Task: estimate the rev-vdW-DF2 result for MoO2Br2 adsorbed on Mo(321) with an Al precoverage of 5.4 nm⁻² (simulation cell of 1.11 nm² in the surface plane) (remark: this method missed its lab check on clean surfaces; it may split as it lands; an adsorbed state may be short-lived).
Answer: E_ads − E_ads(clean surface), positive if weaker 1.00 eV

Task: estimate the optB88-vdW//rev-vdW-DF2 result for CH3CH2OH/Rh(111) with 1.9 EtCp nm⁻² preadsorbed (simulation cell of 1.57 nm² in the surface plane) (remark: the same calculation in rev-vdW-DF2 missed its lab check on clean surfaces; the clean surface's cell may differ in width; it binds differently on the clean surface).
Answer: E_ads − E_ads(clean surface), positive if weaker 0.14 eV

Task: estimate the rev-vdW-DF2 result for OOH adsorbed on Ru(0001) already carrying 5.9 CH3 adsorbates per square nanometre (simulation cell of 1.02 nm² in the surface plane) (remark: this method missed its lab check on clean surfaces; an adsorbed state may be short-lived; a bond is so stretched that an adsorbate may be little more than its pieces; includes a transfer of charge that depends on the cell, and is probably overstated).
Answer: E_ads − E_ads(clean surface), positive if weaker 0.43 eV